crystal, symmetry, system, theory, remark, true interstitial energy above the ground-state configuration on a host lattice site [eV]
Ta5N6, P63/mcm, In migration by the interstitial mechanism, RPBE on r²SCAN geometries, not checked against measurements, 0.01
Pd₂Si (palladium silicide), No. 189, Pt hopping between interstitial positions, RPBE on r²SCAN geometries, not checked against measurements, 0.07
TiB₂ (titanium diboride), No. 191, Sn hopping between interstitial positions, optB86b-vdW on r²SCAN geometries, not checked against measurements, 2.71
VN, P-6m2, Ti migration by the interstitial mechanism, PBEsol on r²SCAN geometries, not checked against measurements, 1.24
TaB2, P6/mmm, Ni migration by the interstitial mechanism, r²SCAN, not checked against measurements; the ideal crystal is unstable in this method, 2.84